DFT (r2SCAN) gives an aluminum interstitial (Alᵢ) in hafnium zirconate (HfZrO₄) in No. 4 (atomically ordered alloy) a nearest-neighbour Al–O distance, charge state +3 of 1.81 Å, a nearest-neighbour Al–O distance, charge state +2 of 1.82 Å, a nearest-neighbour Al–O distance, charge state +1 of 1.80 Å, a nearest-neighbour Al–O distance, charge state 0 of 1.82 Å and a nearest-neighbour Al–O distance, charge state -1 of 1.83 Å.